HISS gives oxygen vacancy (V_O) in the vicinity of the Al₂O₃/Al₀.₂₅Ga₀.₇₅N(0001) interface (Al₂O₃/Al₀.₂₅Ga₀.₇₅N interface #2 (N-polar, (0001̄)), 3.2 Å on the amorphous Al₂O₃ side, bonded to 3 Al) (remark: one site in one model; the same calculation in HSE06 missed its lab check) a Fermi level position above the Al₀.₂₅Ga₀.₇₅N VBM where the stable charge state changes between +1 and 0 of 4.04 eV. HSE06 predicts that an N dangling bond (backed by three Ga) near the interface of SiO₂ on the polar faces of Al₀.₂₅Ga₀.₇₅N (depth 1.1 Å in the Al₀.₂₅Ga₀.₇₅N, N-polar (0001̄) face against SiO₂, interface 2) (remark: one site in one model; the defect moves or rebonds away from this site; not converged with the cell's size; this method failed its lab check on Si and SiC) has a Fermi level position above the Al₀.₂₅Ga₀.₇₅N VBM where the stable charge state changes between +1 and 0 of 1.69 eV, a thermodynamic transition level (+1/0), energy below the conduction band edge of Al₀.₂₅Ga₀.₇₅N of 2.03 eV, a (+1/0) charge transition level above the a-SiO₂ VBM of 2.57 eV and an E_CBM(a-SiO₂) − ε(+1/0) of 4.90 eV. TASK predicts that H interstitial near Si₃N₄ on both polar faces of Al₀.₂₅Ga₀.₇₅N (1.7 Å into the amorphous Si3N4 from interface 1, the metal face, (0001), of Al0.25Ga0.75N against Si3N4, bonded to 1 N at charge +1, bonded to 1 Ga at charge -1) (remark: one site in one model; a metastable level in HSE06; the defect moves or rebonds away from this site; the H stays a proton, with its electrons on the stack's own atoms; the same calculation in HSE06 missed its lab check) has a Fermi level position above the Al₀.₂₅Ga₀.₇₅N VBM where the stable charge state changes between +1 and 0 of 3.18 eV. HSE06 predicts that a missing nitrogen atom near the interface of Al₀.₂₅Ga₀.₇₅N coherently grown on GaN(0001) (4.1 Å into the Al0.25Ga0.75N from interface 2, the N face, (000-1), of GaN against Al0.25Ga0.75N, at a site bonded to 1 Al + 3 Ga) (remark: one site in one model; this method missed its lab check) has a Fermi level position above the Al₀.₂₅Ga₀.₇₅N VBM where the stable charge state changes between +1 and 0 of 3.34 eV and a thermodynamic transition level (+1/0), energy below the conduction band edge of Al₀.₂₅Ga₀.₇₅N of 0.38 eV.